{"formula": "LiNbO3-type TaLiO₃", "case": "substitutional chlorine on the oxygen site", "xc": "HSE", "distance from the Cl atom to its nearest neighbour, Li (charge +1) [Å]": 2.19, "displacement of the Cl atom from the lattice site (charge +1) [Å]": 0.37, "distance from the Cl atom to its nearest neighbour, Li (charge 0) [Å]": 2.19, "displacement of the Cl atom from the lattice site (charge 0) [Å]": 0.39}